## tetragonal TiMnCu4Ga2 in P4/mmm, tetragonal
PBEsol results
volume: 12.9 Å³/atom

## hexagonal Zr3Co2Cu3 in P-62m, hexagonal
PBEsol results
volume: 15.2 Å³/atom

## hexagonal La6IrTe2 in P-62m, hexagonal
MACE-MPA-0 (machine-learned potential) results
volume: 30.3 Å³/atom

## orthorhombic K4Au2PBi in Amm2, orthorhombic
HSE06 results
volume: 32.8 Å³/atom